Relaxed structures from a DFT study of Ru on Ti's site at the top of the slip by 1/3[-12-10] on (10-10) in Ti (P63/mmc)

They can include metastable forms and reference structures, such as a clean host or a free molecule. Learned potentials proposed many of the starting structures, and made any amorphous part.

A guest at one site (RuTi143), relaxed in r2SCAN with the slip held:
144
Lattice="5.8718 -9.2776 0 5.8718 9.2776 0 0.4404 0 23.0666" pbc="T T T"
Ti 5.887 -5.73 0.715
Ti 5.857 3.548 0.714
Ti 8.808 -1.175 0.767
Ti 2.936 -1.111 0.751
Ti 5.889 -1.107 0.788
Ru 2.937 3.141 0.81
Ti 8.807 3.541 0.763
Ti 5.855 8.171 0.788
Ti 4.415 -3.47 1.64
Ti 7.381 -3.523 1.61
Ti 1.478 1.172 1.626
Ti 4.394 1.171 1.626
Ti 7.349 1.182 1.621
Ti 10.266 1.182 1.62
Ti 4.362 5.755 1.611
Ti 7.329 5.808 1.64
Ti 4.426 -5.806 3.284
Ti 7.384 -5.784 3.317
Ti 1.481 -1.16 3.316
Ti 4.39 -1.16 3.316
Ti 7.332 -1.166 3.285
Ti 10.283 -1.165 3.284
Ti 4.359 3.492 3.316
Ti 7.317 3.471 3.284
Ti 5.876 -8.113 4.187
Ti 2.936 -3.504 4.181
Ti 5.871 -3.483 4.181
Ti 8.808 -3.451 4.232
Ti 2.936 1.158 4.215
Ti 5.868 1.164 4.188
Ti 8.807 1.157 4.185
Ti 5.872 5.794 4.18
Ti 5.877 -5.795 5.82
Ti 2.937 -1.166 5.83
Ti 5.884 -1.16 5.824
Ti 8.808 -1.152 5.843
Ti 2.935 3.473 5.83
Ti 5.867 3.483 5.819
Ti 8.808 3.476 5.822
Ti 5.86 8.117 5.822
Ti 4.404 -3.478 6.755
Ti 7.338 -3.482 6.773
Ti 1.464 1.157 6.764
Ti 4.408 1.156 6.765
Ti 7.338 1.166 6.759
Ti 10.278 1.166 6.758
Ti 4.406 5.794 6.774
Ti 7.34 5.8 6.753
Ti 4.404 -5.797 8.328
Ti 7.337 -5.801 8.331
Ti 1.467 -1.163 8.328
Ti 4.406 -1.163 8.332
Ti 7.338 -1.156 8.331
Ti 10.28 -1.157 8.33
Ti 4.406 3.475 8.333
Ti 7.339 3.481 8.325
Ti 5.872 -8.117 9.378
Ti 2.935 -3.481 9.372
Ti 5.871 -3.478 9.377
Ti 8.809 -3.48 9.378
Ti 2.933 1.158 9.371
Ti 5.874 1.162 9.382
Ti 8.808 1.162 9.375
Ti 5.875 5.797 9.379
Ti 4.845 -5.799 11
Ti 7.782 -5.8 11.001
Ti 1.907 -1.161 10.996
Ti 4.845 -1.161 11.002
Ti 7.78 -1.159 10.999
Ti 10.714 -1.158 10.999
Ti 4.845 3.48 11.005
Ti 7.777 3.479 10.995
Ti 6.313 -8.119 12.046
Ti 3.375 -3.48 12.042
Ti 6.313 -3.479 12.046
Ti 9.248 -3.48 12.046
Ti 3.378 1.161 12.042
Ti 6.312 1.159 12.049
Ti 9.247 1.162 12.043
Ti 6.31 5.8 12.047
Ti 6.313 -5.799 13.613
Ti 3.376 -1.16 13.611
Ti 6.312 -1.161 13.618
Ti 9.248 -1.159 13.611
Ti 3.376 3.478 13.621
Ti 6.312 3.48 13.614
Ti 9.247 3.48 13.617
Ti 6.311 8.117 13.616
Ti 4.845 -3.477 14.544
Ti 7.781 -3.481 14.549
Ti 1.908 1.161 14.547
Ti 4.844 1.161 14.548
Ti 7.778 1.159 14.545
Ti 10.718 1.16 14.544
Ti 4.843 5.797 14.549
Ti 7.78 5.801 14.545
Ti 4.849 -5.796 16.185
Ti 7.776 -5.801 16.192
Ti 1.912 -1.157 16.186
Ti 4.84 -1.158 16.185
Ti 7.785 -1.162 16.184
Ti 10.711 -1.161 16.183
Ti 4.849 3.477 16.193
Ti 7.775 3.481 16.185
Ti 6.309 -8.124 17.078
Ti 3.376 -3.479 17.071
Ti 6.314 -3.474 17.075
Ti 9.248 -3.493 17.081
Ti 3.376 1.172 17.08
Ti 6.314 1.153 17.078
Ti 9.248 1.164 17.065
Ti 6.31 5.804 17.075
Ti 6.314 -5.797 18.747
Ti 3.376 -1.154 18.738
Ti 9.248 -1.159 18.725
Ti 6.31 3.48 18.747
Ti 9.248 3.478 18.747
Ti 6.311 -1.163 18.766
Ti 3.376 3.479 18.788
Ti 6.313 8.115 18.766
Ti 4.842 -3.482 19.61
Ti 7.793 -3.483 19.622
Ti 1.908 1.174 19.617
Ti 4.845 1.174 19.617
Ti 7.785 1.153 19.613
Ti 10.711 1.153 19.613
Ti 4.832 5.794 19.622
Ti 7.783 5.795 19.609
Ti 4.846 -5.808 21.296
Ti 7.732 -5.784 21.331
Ti 7.81 -1.182 21.3
Ti 10.686 -1.183 21.3
Ti 1.924 -1.142 21.291
Ti 4.829 -1.142 21.292
Ti 4.892 3.494 21.33
Ti 7.779 3.47 21.296
Ti 6.29 -8.118 22.139
Ti 3.376 -3.49 22.137
Ti 6.277 -3.433 22.137
Ti 6.333 1.16 22.139
Ti 6.348 5.845 22.137
Ti 9.248 -3.58 22.227
Ti 9.248 1.145 22.154
Ti 3.376 1.195 22.179

A guest at one site (RuTi143, net moment 0.1 μB), relaxed in r2SCAN with the slip held:
144
Lattice="5.8718 -9.2776 0 5.8718 9.2776 0 0.4404 0 23.0666" pbc="T T T"
Ti 5.852 -5.799 0.82
Ti 5.881 -1.18 0.76
Ti 8.799 -1.18 0.76
Ti 2.927 -1.139 0.76
Ti 2.954 3.479 0.818
Ti 5.872 3.479 0.751
Ti 8.808 3.479 0.753
Ti 5.881 8.139 0.76
Ti 4.389 -3.47 1.627
Ti 7.34 -3.503 1.608
Ti 1.468 1.184 1.608
Ti 4.419 1.151 1.626
Ti 7.34 1.159 1.636
Ti 10.26 1.151 1.627
Ti 4.419 5.807 1.626
Ti 7.34 5.799 1.636
Ti 4.378 -5.799 3.312
Ti 7.339 -5.799 3.318
Ti 4.404 -1.16 3.313
Ti 7.34 -1.174 3.295
Ti 10.276 -1.16 3.313
Ti 1.468 -1.146 3.295
Ti 4.43 3.479 3.31
Ti 7.339 3.479 3.315
Ti 5.869 -8.11 4.184
Ti 2.93 -3.472 4.202
Ti 5.869 -3.487 4.184
Ti 8.811 -3.487 4.184
Ti 2.939 1.167 4.184
Ti 5.877 1.151 4.203
Ti 8.802 1.152 4.202
Ti 5.877 5.807 4.203
Ti 5.867 -5.799 5.844
Ti 2.933 -1.155 5.833
Ti 5.876 -1.166 5.835
Ti 8.804 -1.165 5.833
Ti 2.941 3.479 5.842
Ti 5.873 3.479 5.84
Ti 8.805 3.479 5.841
Ti 5.876 8.124 5.835
Ti 4.402 -3.477 6.766
Ti 7.341 -3.484 6.766
Ti 1.469 1.165 6.766
Ti 4.404 1.156 6.766
Ti 7.34 1.157 6.776
Ti 10.274 1.157 6.766
Ti 4.404 5.802 6.766
Ti 7.34 5.801 6.776
Ti 4.399 -5.799 8.34
Ti 7.341 -5.799 8.35
Ti 1.47 -1.153 8.341
Ti 4.403 -1.16 8.338
Ti 7.342 -1.166 8.341
Ti 10.275 -1.159 8.338
Ti 4.405 3.479 8.334
Ti 7.338 3.479 8.347
Ti 5.869 -8.116 9.382
Ti 2.936 -3.477 9.388
Ti 5.869 -3.481 9.382
Ti 8.811 -3.481 9.395
Ti 2.94 1.162 9.395
Ti 5.871 1.156 9.382
Ti 8.808 1.158 9.388
Ti 5.871 5.802 9.382
Ti 4.846 -5.799 11.01
Ti 7.785 -5.799 11.027
Ti 1.908 -1.158 11.015
Ti 4.842 -1.16 11.009
Ti 7.78 -1.161 11.015
Ti 10.714 -1.159 11.009
Ti 4.839 3.479 11.002
Ti 7.783 3.479 11.021
Ti 6.312 -8.115 12.058
Ti 3.379 -3.478 12.055
Ti 6.312 -3.482 12.058
Ti 9.25 -3.481 12.067
Ti 3.378 1.162 12.067
Ti 6.308 1.16 12.052
Ti 9.25 1.159 12.055
Ti 6.308 5.798 12.052
Ti 6.309 -5.799 13.641
Ti 3.374 -1.161 13.63
Ti 6.314 -1.16 13.626
Ti 9.246 -1.159 13.63
Ti 3.381 3.479 13.642
Ti 6.304 3.479 13.627
Ti 9.255 3.479 13.629
Ti 6.314 8.118 13.626
Ti 7.78 1.161 14.55
Ti 7.78 5.797 14.55
Ti 4.849 -3.474 14.563
Ti 7.78 -3.494 14.566
Ti 1.908 1.175 14.566
Ti 4.84 1.154 14.565
Ti 10.721 1.155 14.563
Ti 4.84 5.804 14.565
Ti 4.837 -5.799 16.204
Ti 7.781 -5.799 16.243
Ti 4.845 -1.16 16.221
Ti 7.779 -1.177 16.178
Ti 10.717 -1.159 16.221
Ti 1.908 -1.142 16.178
Ti 4.852 3.479 16.205
Ti 7.78 3.479 16.196
Ti 6.314 -8.09 17.104
Ti 3.363 -3.466 17.069
Ti 6.314 -3.507 17.104
Ti 9.246 -3.506 17.104
Ti 6.325 1.146 17.07
Ti 9.235 1.146 17.069
Ti 3.374 1.186 17.104
Ti 6.325 5.812 17.07
Ti 6.298 3.479 18.734
Ti 9.262 3.479 18.732
Ti 6.34 -1.182 18.754
Ti 9.22 -1.182 18.754
Ti 3.348 -1.138 18.754
Ti 6.34 8.14 18.754
Ti 6.295 -5.799 18.868
Ti 3.393 3.479 18.867
Ti 4.806 -3.445 19.6
Ti 4.882 1.125 19.6
Ti 10.678 1.126 19.6
Ti 7.78 1.164 19.61
Ti 4.882 5.833 19.6
Ti 7.78 5.795 19.61
Ti 7.78 -3.532 19.675
Ti 1.909 1.212 19.675
Ti 4.812 -5.799 21.251
Ti 4.844 -1.16 21.32
Ti 7.78 -1.213 21.274
Ti 10.716 -1.159 21.32
Ti 1.909 -1.106 21.274
Ti 4.875 3.479 21.25
Ti 7.78 3.479 21.296
Ru 7.779 -5.799 21.86
Ti 6.316 -8.078 22.106
Ti 6.316 -3.519 22.106
Ti 9.245 -3.518 22.105
Ti 3.373 1.198 22.105
Ti 3.368 -3.47 22.157
Ti 6.32 1.151 22.156
Ti 9.24 1.151 22.157
Ti 6.32 5.807 22.156

A guest at one site (RuTi143, net moment 0.1 μB), relaxed in r2SCAN with the slip held:
144
Lattice="5.8718 -9.2776 0 5.8718 9.2776 0 0.4404 0 23.0666" pbc="T T T"
Ti 5.84 -5.799 0.728
Ti 5.905 3.479 0.729
Ti 5.872 -1.16 0.791
Ti 8.808 -1.211 0.751
Ti 2.936 -1.109 0.751
Ti 8.808 3.479 0.77
Ti 5.872 8.119 0.791
Ru 2.934 3.479 1.316
Ti 4.396 -3.471 1.641
Ti 7.345 -3.517 1.587
Ti 1.473 1.197 1.587
Ti 4.399 1.197 1.585
Ti 7.348 1.151 1.64
Ti 10.267 1.151 1.641
Ti 4.399 5.761 1.585
Ti 7.348 5.807 1.64
Ti 4.403 -5.799 3.293
Ti 7.347 -1.18 3.301
Ti 10.269 -1.181 3.301
Ti 1.475 -1.139 3.301
Ti 4.397 -1.138 3.301
Ti 7.341 3.479 3.293
Ti 7.325 -5.799 3.355
Ti 4.417 3.479 3.354
Ti 5.857 -8.125 4.184
Ti 2.936 -3.478 4.196
Ti 5.857 -3.472 4.184
Ti 8.807 -3.501 4.169
Ti 2.936 1.181 4.169
Ti 5.887 1.154 4.185
Ti 8.808 1.158 4.196
Ti 5.887 5.804 4.185
Ti 5.845 -5.799 5.835
Ti 5.872 -1.16 5.835
Ti 8.808 -1.173 5.823
Ti 2.936 -1.146 5.823
Ti 2.936 3.479 5.839
Ti 5.898 3.479 5.838
Ti 8.807 3.479 5.84
Ti 5.872 8.118 5.835
Ti 7.337 -3.486 6.747
Ti 1.465 1.167 6.747
Ti 4.406 1.168 6.748
Ti 4.406 5.79 6.748
Ti 4.4 -3.471 6.769
Ti 7.344 1.152 6.77
Ti 10.272 1.151 6.769
Ti 7.344 5.806 6.77
Ti 4.402 -5.799 8.336
Ti 7.335 -5.799 8.339
Ti 1.471 -1.153 8.332
Ti 4.402 -1.15 8.332
Ti 7.343 -1.167 8.332
Ti 10.274 -1.169 8.332
Ti 4.408 3.479 8.343
Ti 7.341 3.479 8.339
Ti 5.872 -8.121 9.376
Ti 2.939 -3.476 9.386
Ti 5.872 -3.476 9.376
Ti 8.805 -3.484 9.372
Ti 2.933 1.165 9.372
Ti 5.871 1.157 9.38
Ti 8.811 1.156 9.386
Ti 5.871 5.801 9.38
Ti 4.842 -5.799 11.005
Ti 7.781 -5.799 11.005
Ti 1.908 -1.155 11.004
Ti 4.843 -1.16 11.004
Ti 7.78 -1.165 11.004
Ti 10.715 -1.16 11.004
Ti 4.848 3.479 11.009
Ti 7.781 3.479 11.009
Ti 6.312 -8.118 12.05
Ti 6.312 -3.479 12.05
Ti 3.374 -3.479 12.053
Ti 9.25 -3.482 12.051
Ti 3.378 1.162 12.051
Ti 6.313 1.158 12.053
Ti 9.246 1.16 12.053
Ti 6.313 5.8 12.053
Ti 6.313 -5.799 13.62
Ti 3.376 -1.158 13.62
Ti 6.312 -1.16 13.624
Ti 9.248 -1.162 13.62
Ti 3.376 3.479 13.63
Ti 6.313 3.479 13.622
Ti 9.248 3.479 13.628
Ti 6.312 8.118 13.624
Ti 4.846 -3.478 14.553
Ti 7.78 -3.481 14.558
Ti 1.908 1.162 14.558
Ti 4.845 1.163 14.559
Ti 7.778 1.159 14.555
Ti 10.718 1.159 14.553
Ti 4.845 5.796 14.559
Ti 7.778 5.8 14.555
Ti 4.851 -5.799 16.196
Ti 7.777 -5.799 16.206
Ti 1.912 -1.16 16.195
Ti 4.84 -1.16 16.194
Ti 7.784 -1.16 16.195
Ti 10.712 -1.159 16.194
Ti 4.848 3.479 16.208
Ti 7.773 3.479 16.197
Ti 6.317 -8.123 17.089
Ti 3.376 -3.481 17.078
Ti 6.317 -3.474 17.089
Ti 9.248 -3.495 17.09
Ti 3.376 1.176 17.09
Ti 6.307 1.154 17.089
Ti 9.248 1.161 17.078
Ti 6.307 5.804 17.089
Ti 9.248 -1.18 18.74
Ti 3.376 -1.14 18.74
Ti 6.306 -5.799 18.766
Ti 6.312 -1.16 18.78
Ti 3.376 3.479 18.803
Ti 6.319 3.479 18.766
Ti 9.248 3.479 18.758
Ti 6.312 8.118 18.78
Ti 4.831 -3.466 19.61
Ti 7.782 -3.507 19.646
Ti 7.793 1.146 19.61
Ti 10.703 1.146 19.61
Ti 1.91 1.188 19.646
Ti 4.843 1.188 19.647
Ti 4.843 5.77 19.647
Ti 7.793 5.812 19.61
Ti 4.858 -5.799 21.283
Ti 7.807 -1.181 21.303
Ti 10.689 -1.181 21.303
Ti 1.935 -1.139 21.303
Ti 4.818 -1.138 21.303
Ti 7.766 3.479 21.283
Ti 7.768 -5.799 21.423
Ti 4.857 3.479 21.425
Ti 6.274 -8.15 22.14
Ti 6.274 -3.447 22.14
Ti 6.35 1.128 22.141
Ti 6.35 5.83 22.141
Ti 3.377 -3.483 22.152
Ti 9.247 -3.526 22.216
Ti 3.375 1.207 22.216
Ti 9.249 1.164 22.152

A guest at one site (RuTi143, net moment 0.2 μB), relaxed in r2SCAN with the slip held:
144
Lattice="5.8718 -9.2776 0 5.8718 9.2776 0 0.4404 0 23.0666" pbc="T T T"
Ti 5.869 -5.796 0.775
Ti 2.938 -1.158 0.781
Ti 5.87 -1.16 0.789
Ti 8.81 -1.159 0.794
Ti 2.938 3.478 0.781
Ti 5.87 3.479 0.789
Ti 8.81 3.478 0.794
Ti 5.869 8.115 0.775
Ti 7.334 -3.475 1.648
Ti 7.334 5.794 1.648
Ti 4.401 -3.488 1.667
Ti 1.46 1.16 1.654
Ti 4.409 1.16 1.651
Ti 7.348 1.16 1.656
Ti 10.289 1.16 1.663
Ti 4.401 5.808 1.667
Ti 4.412 -5.819 3.349
Ti 7.333 -5.777 3.302
Ti 1.461 -1.181 3.302
Ti 4.404 -1.168 3.329
Ti 7.338 -1.152 3.331
Ti 10.284 -1.139 3.349
Ti 4.404 3.488 3.329
Ti 7.338 3.472 3.331
Ti 5.962 -8.118 4.247
Ti 2.916 -3.477 4.216
Ti 5.855 -3.505 4.232
Ti 8.788 -3.481 4.216
Ti 2.913 1.16 4.158
Ti 5.858 1.16 4.209
Ti 8.827 1.16 4.235
Ti 5.855 5.824 4.232
Ti 5.875 -1.177 5.838
Ti 5.875 3.497 5.838
Ti 5.908 -5.874 5.919
Ti 8.816 -1.157 5.852
Ti 2.888 -1.108 5.852
Ti 2.888 3.427 5.852
Ti 8.816 3.476 5.852
Ti 5.908 8.193 5.919
Ti 4.317 -3.458 6.751
Ti 7.255 -3.542 6.781
Ti 4.402 1.16 6.803
Ti 7.28 1.16 6.77
Ti 10.221 1.16 6.822
Ti 4.317 5.777 6.751
Ti 7.255 5.861 6.781
Ru 1.93 1.16 7.062
Ti 7.359 -1.168 8.324
Ti 4.42 -1.129 8.333
Ti 4.42 3.449 8.333
Ti 7.359 3.488 8.324
Ti 7.332 -5.852 8.374
Ti 4.377 -5.745 8.35
Ti 10.248 -1.213 8.35
Ti 1.46 -1.107 8.374
Ti 5.773 -8.118 9.272
Ti 5.87 -3.457 9.371
Ti 8.806 -3.519 9.396
Ti 2.934 -3.439 9.396
Ti 5.914 1.16 9.426
Ti 8.82 1.16 9.372
Ti 5.87 5.777 9.371
Ti 2.987 1.16 9.49
Ti 4.846 -5.816 10.992
Ti 4.833 -1.173 10.99
Ti 7.756 -1.164 10.982
Ti 10.718 -1.143 10.992
Ti 4.833 3.493 10.99
Ti 7.756 3.483 10.982
Ti 7.813 -5.794 11.073
Ti 1.941 -1.164 11.073
Ti 6.345 -8.118 11.965
Ti 6.302 -3.48 12.048
Ti 9.226 1.16 12.047
Ti 6.302 5.799 12.048
Ti 3.375 -3.49 12.062
Ti 9.247 -3.468 12.062
Ti 3.404 1.16 12.124
Ti 6.297 1.16 12.087
Ti 6.309 -5.814 13.611
Ti 3.394 -1.168 13.647
Ti 6.309 -1.167 13.62
Ti 9.237 -1.159 13.618
Ti 3.394 3.488 13.647
Ti 6.309 3.486 13.62
Ti 9.237 3.478 13.618
Ti 6.309 8.134 13.611
Ti 1.911 1.16 14.548
Ti 10.714 1.16 14.519
Ti 4.847 -3.489 14.558
Ti 7.774 -3.488 14.551
Ti 4.851 1.16 14.587
Ti 7.779 1.16 14.561
Ti 4.847 5.808 14.558
Ti 7.774 5.807 14.551
Ti 4.844 -5.808 16.185
Ti 7.779 -5.8 16.192
Ti 1.907 -1.158 16.192
Ti 4.85 -1.167 16.203
Ti 7.776 -1.162 16.189
Ti 10.715 -1.15 16.185
Ti 4.85 3.486 16.203
Ti 7.776 3.482 16.189
Ti 6.314 -8.118 17.072
Ti 3.376 -3.481 17.078
Ti 6.311 -3.483 17.085
Ti 9.248 -3.477 17.078
Ti 3.375 1.16 17.084
Ti 6.316 1.16 17.095
Ti 9.248 1.16 17.08
Ti 6.311 5.803 17.085
Ti 6.31 -5.802 18.753
Ti 3.376 -1.161 18.755
Ti 6.316 -1.163 18.76
Ti 9.247 -1.16 18.753
Ti 3.376 3.48 18.755
Ti 6.316 3.482 18.76
Ti 9.247 3.479 18.753
Ti 6.31 8.122 18.753
Ti 4.843 -3.479 19.626
Ti 7.78 -3.48 19.626
Ti 1.908 1.16 19.627
Ti 4.846 1.16 19.626
Ti 7.783 1.16 19.63
Ti 10.714 1.16 19.623
Ti 4.843 5.798 19.626
Ti 7.78 5.799 19.626
Ti 4.846 -5.8 21.305
Ti 7.78 -5.795 21.309
Ti 1.908 -1.163 21.309
Ti 4.842 -1.159 21.308
Ti 7.782 -1.159 21.311
Ti 10.717 -1.158 21.305
Ti 4.842 3.478 21.308
Ti 7.782 3.479 21.311
Ti 6.315 -8.118 22.17
Ti 3.379 -3.483 22.173
Ti 6.308 -3.476 22.169
Ti 9.25 -3.476 22.173
Ti 3.373 1.16 22.169
Ti 6.312 1.16 22.173
Ti 9.253 1.16 22.177
Ti 6.308 5.795 22.169

A guest at one site (RuTi143, net moment 0.4 μB), relaxed in r2SCAN with the slip held:
144
Lattice="5.8718 -9.2776 0 5.8718 9.2776 0 0.4404 0 23.0666" pbc="T T T"
Ti 5.871 -5.799 0.791
Ti 2.933 -1.159 0.782
Ti 5.872 -1.161 0.784
Ti 8.805 -1.161 0.782
Ti 2.936 3.479 0.783
Ti 5.873 3.479 0.782
Ti 8.811 3.479 0.783
Ti 5.872 8.12 0.784
Ti 4.402 -3.48 1.658
Ti 7.339 -3.484 1.659
Ti 1.468 1.165 1.659
Ti 4.403 1.155 1.652
Ti 7.342 1.159 1.654
Ti 10.274 1.16 1.658
Ti 4.403 5.804 1.652
Ti 7.342 5.8 1.654
Ti 4.41 -5.799 3.341
Ti 1.462 -1.157 3.327
Ti 4.397 -1.169 3.334
Ti 7.334 -1.163 3.327
Ti 10.268 -1.15 3.334
Ti 4.408 3.479 3.312
Ti 7.351 3.479 3.327
Ti 7.345 -5.799 3.352
Ti 5.879 -8.111 4.223
Ti 2.925 -3.477 4.225
Ti 5.879 -3.487 4.223
Ti 8.817 -3.48 4.217
Ti 2.945 1.161 4.217
Ti 5.866 1.16 4.209
Ti 8.797 1.157 4.225
Ti 5.866 5.798 4.209
Ti 5.856 -1.142 5.85
Ti 5.901 3.479 5.843
Ti 5.856 8.1 5.85
Ti 5.851 -5.799 5.907
Ti 8.78 -1.192 5.873
Ti 2.908 -1.128 5.873
Ti 2.988 3.479 5.861
Ti 8.834 3.479 5.884
Ti 7.307 -3.508 6.8
Ti 4.404 -3.44 6.766
Ti 10.276 1.12 6.766
Ti 1.435 1.188 6.8
Ti 4.429 1.173 6.821
Ti 7.348 1.151 6.784
Ti 4.429 5.785 6.821
Ti 7.348 5.808 6.784
Ru 7.881 -5.799 8.164
Ti 4.43 -5.799 8.33
Ti 7.193 -1.209 8.343
Ti 1.321 -1.11 8.343
Ti 7.292 3.479 8.325
Ti 4.282 -1.17 8.394
Ti 10.154 -1.149 8.394
Ti 4.421 3.479 8.393
Ti 2.93 -3.533 9.35
Ti 8.789 -3.451 9.331
Ti 2.918 1.131 9.331
Ti 8.802 1.214 9.35
Ti 5.893 -7.983 9.363
Ti 5.893 -3.614 9.363
Ti 5.875 1.14 9.435
Ti 5.875 5.818 9.435
Ti 7.676 -5.799 10.774
Ti 1.933 -1.158 10.977
Ti 4.882 -1.168 11.039
Ti 7.805 -1.162 10.977
Ti 10.754 -1.152 11.039
Ti 7.756 3.479 10.982
Ti 4.797 -5.799 11.073
Ti 4.895 3.479 11.087
Ti 6.328 -8.106 12.03
Ti 3.364 -3.471 12.024
Ti 6.328 -3.492 12.03
Ti 9.231 -3.503 11.994
Ti 3.359 1.183 11.994
Ti 9.236 1.151 12.024
Ti 6.326 1.155 12.077
Ti 6.326 5.803 12.077
Ti 6.341 -5.799 13.607
Ti 3.375 -1.153 13.604
Ti 6.323 -1.168 13.622
Ti 9.247 -1.166 13.604
Ti 3.347 3.479 13.594
Ti 6.32 3.479 13.641
Ti 9.223 3.479 13.619
Ti 6.323 8.126 13.622
Ti 4.846 -3.489 14.52
Ti 7.787 -3.478 14.539
Ti 1.915 1.158 14.539
Ti 4.838 1.162 14.527
Ti 10.718 1.17 14.52
Ti 4.838 5.796 14.527
Ti 7.779 1.154 14.554
Ti 7.779 5.805 14.554
Ti 4.846 -5.799 16.178
Ti 7.782 -5.799 16.178
Ti 1.912 -1.156 16.189
Ti 4.843 -1.161 16.17
Ti 7.784 -1.164 16.189
Ti 10.715 -1.158 16.17
Ti 4.834 3.479 16.177
Ti 7.782 3.479 16.193
Ti 6.311 -8.118 17.067
Ti 3.38 -3.479 17.071
Ti 6.311 -3.479 17.067
Ti 9.251 -3.478 17.074
Ti 3.379 1.159 17.074
Ti 6.308 1.16 17.067
Ti 9.252 1.159 17.071
Ti 6.308 5.798 17.067
Ti 6.313 -5.799 18.744
Ti 3.379 -1.16 18.747
Ti 6.31 -1.16 18.744
Ti 9.251 -1.159 18.747
Ti 3.375 3.479 18.747
Ti 6.309 3.479 18.746
Ti 9.25 3.479 18.747
Ti 6.31 8.118 18.744
Ti 4.846 -3.479 19.619
Ti 7.779 -3.478 19.617
Ti 1.907 1.159 19.617
Ti 4.844 1.16 19.62
Ti 7.78 1.16 19.615
Ti 10.718 1.16 19.619
Ti 4.844 5.798 19.62
Ti 7.78 5.798 19.615
Ti 4.845 -5.799 21.302
Ti 7.78 -5.799 21.302
Ti 1.907 -1.16 21.3
Ti 4.845 -1.16 21.303
Ti 7.779 -1.159 21.3
Ti 10.716 -1.159 21.303
Ti 4.844 3.479 21.304
Ti 7.78 3.479 21.301
Ti 6.313 -8.116 22.17
Ti 3.376 -3.479 22.166
Ti 6.313 -3.481 22.17
Ti 9.247 -3.479 22.167
Ti 3.375 1.159 22.167
Ti 6.312 1.159 22.166
Ti 9.248 1.16 22.166
Ti 6.312 5.8 22.166
